First-principles data

[r2SCAN shifted to the HSE06 gap + spin-orbit coupling] PbZnP2O7 (space group P21/c): direct absorption edge (α = 1 μm⁻¹) = 5.42 eV, theoretical absorption threshold measured from the band-gap energy = 0.07 eV, direct absorption edge (α = 10 μm⁻¹) = 5.71 eV, absorption coefficient at 589 nm from direct transitions = 0.00 per μm, η_max of an ideal 0.5 μm thick solar cell (direct transitions only) = 0.0 %